Computed values

With CCSD(T)//ωB97X-D3(BJ), we obtain for the gas-phase dissociation MoEtCl3 → MoCl3 + C2H5 (remark: not checked against measurements) a bond dissociation energy at 0 K of 2.21 eV.